Q: What does scalar-relativistic ωB97M-V give for an isolated pair of neutral H and K atoms (lowest electronic state found, spin-unrestricted) (remark: unlike r2SCAN's)?
A: The net unpaired electron count at an internuclear distance of 0.2 Å is 0.00 and the net unpaired electron count at an internuclear distance of 0.25 Å is 0.00.

Task: estimate the r2SCAN meta-GGA result for interstitial H near the interface of Al2O3 on 4H-SiC(0001) (5.2 Å into the 4H-SiC from interface 1, the Si face, (0001), of 4H-SiC against Al2O3, bonded to 1 C + 1 Si at charge +1, bonded to 4 Si at charge -1) (remark: one site in one model; the same calculation in HSE06 missed its lab check).
Answer: defect effective U parameter centered on charge state 0 -1.24 eV

Q: What does G0W0 from r²SCAN + r²SCAN relaxation energies give for C replacing N (C(N)) in monoclinic ordered Sc0.125Al0.875N (space group Cm) (ordered alloy, Wyckoff position 4b coordinated by 3 Al and 1 Sc atoms at 1.91 Å on average) (remark: a charge may not be stable; an unsure finite-size correction; the carriers may be the host's own; the host's gap may be too narrow; not converged with the cell's size; not checked against measurements)?
A: The transition level (5+/4+) above Ev is 0.41 eV.

Task: estimate the r²SCAN-D4/SMD//B3LYP-D4 with 12 explicit outer waters result for the reaction [WO2F4]²⁻ + HF ⇌ [WOF5(OH)]²⁻ in aqueous solution (remark: not checked against measurements, and ωB97M-V/SMD's mean absolute error on binding constants is 1.8 log units).
Answer: log10 equilibrium constant (25 °C) -8.9

Q: What does transition-state theory on r²SCAN+rVV10 give for (dimethylamino)trimethylsilane adsorbed on W(110), with half a layer of O in threefold hollows (2×1) (1.13 nm² cell, gas at 10 Pa) (remark: not checked against measurements)?
A: The log10(θ) at adsorption-desorption equilibrium for the intact molecule, 250 °C, reactions ignored is -6.3.

Task: estimate the r²SCAN ΔSCF result for an In atom (neighbours O at 2.18, 2.19, 2.21, 2.23 and 2.34 Å; H at 1.86 Å; nearest metal Zn at 3.02 Å; 1.86 Å from the defect) at interstitial H (charge -1; as H on metal; nearest metals In at 1.9 Å, In at 2.1 Å, In at 2.9 Å, In at 3.2 Å and In at 3.7 Å) in non-crystalline In–Ga–Zn oxide with [In]:[Ga]:[Zn] = 3:1:1 (remark: not checked against measurements; a learned potential made the glass; usually not the lowest form at this charge; includes a lasting rearrangement of the glass; without the cell's charged background, about 0.2 eV higher per unit of positive charge).
Answer: EB(In 3d) − ⟨EB(In 3d, defect-free film)⟩ -0.04 eV

Task: estimate the ωB97X-D3(BJ) result for the product complex of the gas-phase ligand exchange Rh(acac)3 + AlH3 → RhH(acac)2 + AlH2(acac) (singlet; acac: acetylacetonate).
Answer: Rh-O bond length (bond that breaks during the reaction) 3.81 Å, Mayer bond index of the Rh-O bond that the reaction cleaves 0.00, Al-H bond length (bond that breaks during the reaction) 2.98 Å, Mayer bond index of the Al-H bond that the reaction cleaves 0.00, separation of the rhodium and hydrogen atoms between which the reaction forms a bond 1.48 Å and Rh–H Mayer BO (bond made in the reaction) 0.96

Q: What does rev-vdW-DF2//r²SCAN+rVV10 give for the reaction O-GaMe2* + H2O → O-GaMe(OH)* + CH4 (co-reactant's ligand exchange; following O-H* + GaMe3 → O-GaMe2* + CH4; the grafted Ga is bonded to one O and one OH of the surface) on hydroxylated β-Ga2O3(010), with 5.8 terminal OH and 5.8 bridging OH per nm² (1.37 nm² cell) (remark: r2SCAN+rVV10 missed its lab check on barriers)?
A: The energy barrier measured from the adsorbed state is 0.87 eV, the energy of the transition state above the separated reactants is 0.11 eV and the reverse barrier from the adsorbed products is 1.25 eV.